Within r2SCAN meta-GGA, a substitutional Si impurity at the Hf site complexed with a substitutional Ta impurity at the Hf site in monoclinic HfO2 (in the q = +1 charge state) (remark: such values missed their lab check) is found to have an initial-state O 1s binding-energy shift from the perfect crystal (one atom 2.8 Å from the defect's centre) of 0.30 eV, an initial-state O 1s binding-energy shift from the perfect crystal (one atom 3.1 Å from the defect's centre) of 0.43 eV, an initial-state O 1s binding-energy shift from the perfect crystal (one atom 3.3 Å from the defect's centre) of -0.34 eV, an initial-state O 1s binding-energy shift from the perfect crystal (one atom 3.5 Å from the defect's centre) of 0.74 eV, an initial-state O 1s binding-energy shift from the perfect crystal (one atom 3.6 Å from the defect's centre) of 0.13 eV and an initial-state O 1s binding-energy shift from the perfect crystal (one atom 3.8 Å from the defect's centre) of 0.46 eV. Within r2SCAN meta-GGA, a substitutional Zn impurity at the In site complexed with a substitutional Zn impurity at the In site in bixbyite In2O3 (space group #206) (defect charge 0, In site with CN = 6, host d(In–O) = 2.13–2.23 Å) (remark: such values missed their lab check) is found to have an initial-state O 1s binding-energy shift from the perfect crystal (one atom 3.1 Å from the defect's centre) of -0.08 eV, an initial-state O 1s binding-energy shift from the perfect crystal (one atom 3.3 Å from the defect's centre) of 1.85 eV, an initial-state O 1s binding-energy shift from the perfect crystal (one atom 3.5 Å from the defect's centre) of -0.28 eV, an initial-state O 1s binding-energy shift from the perfect crystal (one atom 3.8 Å from the defect's centre) of 0.09 eV, an initial-state O 1s binding-energy shift from the perfect crystal (one atom 5.8 Å from the defect's centre) of 0.35 eV and an initial-state O 1s binding-energy shift from the perfect crystal (one atom 6.0 Å from the defect's centre) of 0.31 eV. A Si antisite on the Hf site complexed with a Si antisite on the Hf site in HfSiO4 (space group #141) (in the q = -2 charge state) was studied in r2SCAN meta-GGA (remark: such values missed their lab check), where its initial-state O 1s binding-energy shift from the perfect crystal (one atom 3.8 Å from the defect's centre, the higher in value of 2 sorts there) equals -1.55 eV and its initial-state O 1s binding-energy shift from the perfect crystal (one atom 4.2 Å from the defect's centre) equals -1.97 eV. Within r2SCAN meta-GGA, a substitutional Al impurity at the Hf site complexed with a substitutional Ti impurity at the Hf site in ordered Hf0.5Zr0.5O2 (space group #7) (polar orthorhombic, layer-by-layer Hf/Zr ordering on (001), defect charge -1) (remark: such values missed their lab check) is found to have an initial-state O 1s binding-energy shift from the perfect crystal (one atom 1.0 Å from the defect's centre) of -0.43 eV, an initial-state O 1s binding-energy shift from the perfect crystal (one atom 1.6 Å from the defect's centre) of -0.46 eV, an initial-state O 1s binding-energy shift from the perfect crystal (one atom 2.4 Å from the defect's centre, the lower in value of 2 sorts there) of -0.45 eV, an initial-state O 1s binding-energy shift from the perfect crystal (one atom 2.4 Å from the defect's centre, the higher in value of 2 sorts there) of -0.11 eV, an initial-state O 1s binding-energy shift from the perfect crystal (mean over 2 atoms 2.8 Å from the defect's centre) of -0.30 eV and an initial-state O 1s binding-energy shift from the perfect crystal (one atom 2.9 Å from the defect's centre, the lower in value of 2 sorts there) of -0.13 eV. Within r2SCAN meta-GGA, Al on Y's site next to interstitial H in cubic Y2O3 (space group Ia-3) (charge +1, on the Y site with 6 O at 2.25 to 2.33 Å) (remark: such values missed their lab check) is found to have an initial-state O 1s binding-energy shift from the perfect crystal (mean over 2 atoms 3.8 Å from the defect's centre) of 0.28 eV and an initial-state O 1s binding-energy shift from the perfect crystal (one atom 4.3 Å from the defect's centre) of 0.23 eV. Within r2SCAN meta-GGA, a substitutional Ga impurity at the Zr site complexed with a substitutional Ge impurity at the Zr site in baddeleyite (ZrO2) (in the q = -1 charge state) (remark: such values missed their lab check) is found to have an initial-state O 1s binding-energy shift from the perfect crystal (one atom 1.2 Å from the defect's centre) of -0.18 eV, an initial-state O 1s binding-energy shift from the perfect crystal (one atom 2.1 Å from the defect's centre, the lower in value of 2 sorts there) of -0.22 eV, an initial-state O 1s binding-energy shift from the perfect crystal (one atom 2.1 Å from the defect's centre, the higher in value of 2 sorts there) of 0.06 eV, an initial-state O 1s binding-energy shift from the perfect crystal (one atom 2.4 Å from the defect's centre) of -0.31 eV, an initial-state O 1s binding-energy shift from the perfect crystal (one atom 2.7 Å from the defect's centre) of -0.25 eV and an initial-state O 1s binding-energy shift from the perfect crystal (mean over 2 atoms 2.9 Å from the defect's centre) of -0.25 eV. Within r2SCAN meta-GGA, a substitutional Si impurity at the Al site complexed with a substitutional Y impurity at the Al site in alpha-Al2O3 (in the q = -1 charge state) (remark: such values missed their lab check) is found to have an initial-state O 1s binding-energy shift from the perfect crystal (mean over 3 atoms 2.0 Å from the defect's centre) of -1.99 eV, an initial-state O 1s binding-energy shift from the perfect crystal (mean over 3 atoms 2.6 Å from the defect's centre) of 0.29 eV and an initial-state O 1s binding-energy shift from the perfect crystal (mean over 3 atoms 3.1 Å from the defect's centre) of -1.08 eV. A substitutional Hf impurity at the La site complexed with a substitutional Zr impurity at the La site in hexagonal La2O3 (space group #164) (defect charge 0, O site with CN = 4, host d(O–La) = 2.37–2.45 Å) was studied in r2SCAN meta-GGA (remark: such values missed their lab check), where its initial-state O 1s binding-energy shift from the perfect crystal (one atom 4.0 Å from the defect's centre) equals 0.40 eV and its initial-state O 1s binding-energy shift from the perfect crystal (one atom 4.4 Å from the defect's centre) equals 0.34 eV. A substitutional Mg impurity at the Ga site complexed with a substitutional S impurity at the O site in β-Ga2O3 (+3 charge state, on the oxygen site coordinated by 3 Ga at 1.84 to 1.94 Å and the gallium site coordinated by 6 O at 1.94 to 2.07 Å) was studied in r2SCAN meta-GGA (remark: such values missed their lab check), where its initial-state O 1s binding-energy shift from the perfect crystal (one atom 3.1 Å from the defect's centre, the higher in value of 2 sorts there) equals 1.14 eV, its initial-state O 1s binding-energy shift from the perfect crystal (one atom 3.3 Å from the defect's centre, the lower in value of 2 sorts there) equals 0.76 eV, its initial-state O 1s binding-energy shift from the perfect crystal (one atom 3.3 Å from the defect's centre, the higher in value of 2 sorts there) equals 1.03 eV and its initial-state O 1s binding-energy shift from the perfect crystal (one atom 3.6 Å from the defect's centre) equals 1.19 eV. Within r2SCAN meta-GGA, a substitutional N impurity at the O site complexed with a substitutional P impurity at the Si site in zircon (ZrSiO4) (in the q = 0 charge state) (remark: such values missed their lab check) is found to have an initial-state O 1s binding-energy shift from the perfect crystal (mean over 2 atoms 3.7 Å from the defect's centre) of -0.07 eV and an initial-state O 1s binding-energy shift from the perfect crystal (one atom 4.8 Å from the defect's centre) of -0.17 eV. Sr on La's site in rhombohedral LaAlO3 (space group R-3c) (charge -1) was studied in r2SCAN meta-GGA (remark: such values missed their lab check), where its initial-state O 1s binding-energy shift from the perfect crystal (mean over 3 atoms 2.6 Å from the defect's centre) equals -0.30 eV, its initial-state O 1s binding-energy shift from the perfect crystal (mean over 6 atoms 2.7 Å from the defect's centre) equals -0.20 eV and its initial-state O 1s binding-energy shift from the perfect crystal (mean over 3 atoms 2.9 Å from the defect's centre) equals -0.14 eV.